{"formula": "Ga4Pd7Y3", "sg": "C2/m, monoclinic", "xc": "r2SCAN", "worst-axis ρ0λ [×10⁻¹⁶ Ω m²]": 32.2}
{"formula": "Ti6SiSb2", "sg": "P-62m", "xc": "r2SCAN", "intensity reflection coefficient at 450 nm [%]": 42, "intensity reflection coefficient at 550 nm [%]": 45, "intensity reflection coefficient at 633 nm [%]": 57, "intensity reflection coefficient at 650 nm [%]": 59}
{"formula": "CuPt-type AgPd", "xc": "r2SCAN", "G [GPa]": 47.8, "E [GPa]": 129, "Poisson's ratio ν": 0.35, "D_calc [g/cm³]": 11.2, "bulk modulus (K) [GPa]": 142, "universal elastic anisotropy index": 1.2}
{"formula": "NpS4Y3", "sg": "R-3m, rhombohedral", "xc": "HSE06", "computed VBM–CBM gap [eV]": 0.0}